Calculated properties

amorphous Ru80B20 (melt-quenched) was studied in LDA on PBEsol geometries (remark: a learned potential made the glass), where its density of states at the Fermi level equals 0.87 states/(eV atom).
Within r2SCAN, an H atom (neighbours Ga at 1.71 Å (which has 3 O), Ga at 1.75 Å (3 O); nearest O at 2.78 and 2.83 Å) at an O vacancy holding two H (charge +2; as one H on metal and a hydroxyl; the missing O was bonded to 2 Ga and 1 Zn; nearest metals Ga at 1.8 Å, Ga at 1.9 Å, Zn at 2.5 Å, Zn at 3.9 Å and Ga at 3.9 Å) in amorphous InGaZnO4 (remark: such values missed their lab check, which had only other elements; a learned potential made the glass) is found to have a quadrupole coupling C_Q of ²H of 0.068 MHz and a field-gradient asymmetry η of 0.25.